Computed values

LDA+U predicts that Zn3Cd3S2SeTe3 (Cm) (remark: doubtful: it includes the strain energy of another functional's geometry) has a ΔH_mix relative to Cd₆S₂SeTe₃ (Cm) and Zn₆S₂SeTe₃ (Cm) of 1.583 meV per atom.